## reaction BFCl2(g) + e⁻ → BCl2⁻(g) + F(g)
ωB97M-V//ωB97X-D3(BJ) results
remark: not checked against measurements
thermodynamic threshold (T = 0 K): 5.74 eV